RPBE + transition-state theory with r2SCAN vibrations run on Pd2Si in P-62m, at stoichiometry (remark: the same calculation in r2SCAN missed its lab check on diffusion in compounds; the vibrations may not be converged with the k-points; the crystal distorts easily, so it may depend on the cell; may be far off, as the crystal is nearly unstable; a lower path may exist) finished: lg D of Si parallel to c at 100 °C, mass-transport diffusivity rather than tracer diffusivity, D in cm² s⁻¹ = -15.1, lg D of Si parallel to c at 300 °C, mass-transport diffusivity rather than tracer diffusivity, D in cm² s⁻¹ = -12.5, lg D of Si parallel to c at 400 °C, mass-transport diffusivity rather than tracer diffusivity, D in cm² s⁻¹ = -11.9
RPBE + transition-state theory with r2SCAN vibrations run on CoSi in P213, 0.2 at.% Co-rich (remark: the same calculation in r2SCAN missed its lab check on diffusion in compounds; the vibrations' electronic state is unsure; a lower path may exist) finished: base-10 logarithm of the net-transport diffusion coefficient of silicon, as distinct from its tracer value, in cm²/s at 100 °C = -27.6, base-10 logarithm of the net-transport diffusion coefficient of silicon, as distinct from its tracer value, in cm²/s at 300 °C = -18.7, base-10 logarithm of the net-transport diffusion coefficient of silicon, as distinct from its tracer value, in cm²/s at 400 °C = -16.2